BEEF-vdW predicts that the (100) surface of Y2Pt2Bi (P4/mbm) (11.8 Å film) has a DOS within ~0.2 eV of EF of 0.448 states/eV per atom.